Calculations on orthorhombic ordered Ga0.5Al0.5N(010) surface in Pna2_1 (9.4 Å thick film) with DFT-PBEsol yield an ionization energy of 5.90 eV.
With DFT-HSE06, we obtain for a neutral V_Mo center in orthorhombic Ir2MoRu4W in Amm2 (32 atoms per supercell) a density of states within about 0.4 eV of the Fermi level of 0.555 states/eV per atom.
Calculations on a neutral Sn_Se center (site 3 of 4) in monoclinic Se8Sn2TaTi in C2/m (24 atoms per supercell) with r2SCAN+D3(BJ) yield a mean outward shift of the defect site's first shell of neighbours of 0.100 Å and a largest shift of a host atom of 0.719 Å.
Calculations on tetragonal Al5CoCu3 in I-4m2 with DFT-PBEsol yield a bulk modulus of 110 GPa.
Calculations on tetragonal FePPd(100) surface in P4/nmm (9.0 Å thick film) with DFT-PBEsol yield a surface energy of 1.88 J/m2.
With DFT-HSE06, we obtain for a neutral N_C center in trigonal CMoN2Nb2 in P3m1 (24 atoms per supercell) a density of states within about 0.4 eV of the Fermi level of 0.089 states/eV per atom.
With DFT-PBEsol, we obtain for In3GaSb4 in Amm2 a density of 5.345 g/cm³, a mean distance to the nearest neighbour of 2.746 Å, a lattice constant a of 4.548 Å, a lattice constant b of 11.22 Å, a lattice constant c of 10.97 Å and a mean distance from Sb to its 4 nearest neighbours of 2.789 Å.
Calculations on tetragonal Ir8Ti(110) surface in I4/mmm (23.0 Å thick film) with OFR2 yield a work function of 5.21 eV.
With DFT-PBEsol, we obtain for a neutral Ti_i center in trigonal Si6Ti9V in P312 (32-atom supercell, elemental reference states) a defect formation energy of 2.30 eV.
With DFT-PBEsol, we obtain for monoclinic Al2AsB2N3 in Cm a density of states within about 0.2 eV of the Fermi level of 0.132 states/eV per atom.
Calculations on tetragonal FeIr2Rh in I4/mmm with DFT-PBEsol yield a density of states within about 0.2 eV of the Fermi level of 1.044 states/eV per atom, a mean Fermi velocity of 3.769 10⁵ m/s, a spin polarisation near the Fermi level of 6.86 %, a shear modulus (Hill average) of 170.4 GPa, a Young's modulus (Hill average) of 428.9 GPa and an elastic constant C11 of 462.6 GPa.
With DFT-r2SCAN, we obtain for C substituting for S (3-fold site) in chalcostibite CuSbS2 in Pnma (1 in 16) a substitution energy of 4.25 eV.
With DFT-PBEsol, we obtain for YSc3GeBiTe2 in Pm a bulk modulus of 68 GPa.
With DFT-HSE06, we obtain for the (11-20) surface of Hf2ZrTiN4 in R-3m (4.7 Å film) a calculated band gap of 0.00 eV.
With DFT-HSE06, we obtain for trigonal Pb2S2SnTe(10-10) surface in P-3m1 (14.8 Å thick film) a surface energy of 0.16 J/m2.
With HISS, we obtain for MnPd4Zn3 in Pmmm a density of states within about 0.4 eV of the Fermi level of 0.188 states/eV per atom, a spin polarisation near the Fermi level of -4.26 % and a largest spin moment on one atom of 4.553 μB.